formula & case & theory & remark & harmonic vibrational frequency (intensity-weighted average) [cm-1] & harmonic frequency with H replaced by D [cm-1] \\
\hline
H-saturated Si(100)-2×1 (two H per dimer, one on each Si) & band of the antisymmetric deformation of CH3 bonded to C (mixed with the scissor of CH2 bonded to C and N; antisymmetric deformation of CH3 bonded to N; 7 modes per cell) at the reacting site after the step Si-H* + Hf(NEtMe)4 → Si-Hf(NEtMe)3* + HNEtMe, cell area 1.2 nm² & r2SCAN+rVV10 & the product may have lower forms & 1471 & 1059 \\
amorphous SiO$_2$ with 4.1 OH/nm² & band of the antisymmetric Mo-Cl stretch of Cl bonded to Mo (mixed with the skeletal bend at Mo bonded to four Cl and two O; skeletal bend at Si bonded to four O; 2 modes per cell) at the reacting site before the step O-H* + O-MoCl4* → (O)2MoCl3* + HCl (earlier: MoCl5 binds at O-H and loses Cl as HCl), cell area 1.5 nm² & r2SCAN+rVV10 & such values missed their lab check in r2SCAN+rVV10; one small patch, and a learned potential made the glass; less sure, as it couples to atoms that were held & 338 & 337 \\